Computed values

With DFT (PBE), we obtain for Co2 Sn1 Ta1 in I4/mmm, #139 a ρ of 11.88 g cm⁻³, an energy above the lowest-energy combination of other phases of 109 meV per atom, a crystal binding energy relative to isolated atoms of 5.46 eV atom⁻¹ and a D(E_F) of 0.45 per eV per atom.